Calculated properties

Task: estimate the HSE06 result for GeMoN4Na2 (I-4).
Answer: a 5.228 angstrom, unit cell dimension c 8.284 angstrom, mass per unit volume 3.969 g/cm³ and mean nearest-neighbour (NN) spacing 1.999 angstrom